## AlInO₂ (#107)
MACE-MPA-0+D3(BJ) (machine-learned potential) results
cell volume per atom: 15.2 Å^3/atom

## V2MnPd8, (100) film, about 13 Å thick (on the ordered crystal's own axes), with Ag for the outermost Pd
HSE06 hybrid DFT results
magnetic moment: 0.90 μ_B/atom

## Au6InSb (P-6m2)
DFT-LDA results
calculated band gap: 0.00 eV

## VPd₃Cu₂, thin film exposing the (101) face, thickness ≈ 13 Å, indexed as {301} in the underlying tetragonal cell, Au substituted for the outermost Cu
DFT (PBEsol) results
work function φ: 4.85 eV